First-principles data

Zr4SnS8 (R-3m, No. 166) / r2SCAN meta-GGA / N(EF): 0.40 per eV per atom
TaZn5 (Cmmm, No. 65) / r2SCAN meta-GGA / N(EF): 0.30 per eV per atom
Nb6VZn (I4/mmm, No. 139) / r2SCAN meta-GGA / N(EF): 1.03 per eV per atom
Y2NiIr2 (Immm) / r2SCAN meta-GGA / N(EF): 0.55 per eV per atom
LaMg4Zn2 (Cmmm, No. 65) / r2SCAN meta-GGA / N(EF): 0.55 per eV per atom
V2Mo2C3 (C2/m, No. 12) / r2SCAN meta-GGA / N(EF): 0.50 per eV per atom
LaPt4Si12 (Im-3, No. 204) / r2SCAN meta-GGA / N(EF): 0.56 per eV per atom
KCu3F9 (Amm2) / r2SCAN meta-GGA / N(EF): 0.075 per eV per atom
Fe2Pt6Au (C2/m, No. 12) / r2SCAN meta-GGA / N(EF): 0.68 per eV per atom
Ca3Mg7Cu2 (R-3m, No. 166) / r2SCAN meta-GGA / N(EF): 0.58 per eV per atom
Ba2Au5Sb3 (Ibam, No. 72) / r2SCAN+rVV10 / N(EF): 0.34 per eV per atom
Sr2MgAg2Zn (Ibam, No. 72) / r2SCAN meta-GGA / N(EF): 0.62 per eV per atom
Ba2ZnIn (P4/mmm, No. 123) / r2SCAN meta-GGA / N(EF): 0.71 per eV per atom
Ba2Ag5Ga5 (Amm2, No. 38) / r2SCAN meta-GGA / N(EF): 0.33 per eV per atom
Hf3CuAu2Al3 (P-62m, No. 189) / r2SCAN meta-GGA / N(EF): 0.33 per eV per atom
V3SiB4 (Pmmm, No. 47) / r2SCAN meta-GGA / N(EF): 0.42 per eV per atom